1. AuZn (P-6m2): WC (remark: doubtful) Fermi-surface average of vF 9.888 10⁵ m/s
2. NiAuBi2 (P-3m1): r²SCAN+rVV10 (remark: doubtful) Fermi-surface average of vF 6.648 10⁵ m/s
3. HfMgZnZr (P4mm): r2SCAN (remark: doubtful) Fermi-surface average of vF 3.607 10⁵ m/s
4. CdMgZn₂ (Cmmm): BEEF-vdW (remark: doubtful) Fermi-surface average of vF 11.13 10⁵ m/s
5. IrPt (Pmma), at the lattice parameters of CoPt: PBEsol (remark: doubtful) Fermi-surface average of vF 3.477 10⁵ m/s
6. Cu₂NiPt (I4/mmm): LDA (remark: doubtful) Fermi-surface average of vF 2.852 10⁵ m/s
7. CrB-type zirconium monosilicide, +2% equibiaxial strain in (010): HSE06 (remark: doubtful) Fermi-surface average of vF 5.022 10⁵ m/s
8. CaGaSiY (Amm2): optB86b-vdW (remark: doubtful) Fermi-surface average of vF 2.778 10⁵ m/s
9. AgCa₂Sn (P4/mmm): BLYP (remark: doubtful) Fermi-surface average of vF 7.029 10⁵ m/s
10. InSn (P4/mmm): r2SCAN (remark: doubtful) Fermi-surface average of vF 11.83 10⁵ m/s
11. L12 Pd₃Ti, -1.5% equibiaxial strain in (111): AM05 Fermi-surface average of vF 2.070 10⁵ m/s
12. AlIr₂Zn (P4/mmm): r²SCAN-L (remark: doubtful) Fermi-surface average of vF 9.967 10⁵ m/s